First-principles data

r2SCAN's bands fitted to HSE06's (with spin-orbit coupling) predicts that monoclinic AgMg2InS4 in No. 8 has a SOC-included HSE06 gap of the input bands of 1.70 eV.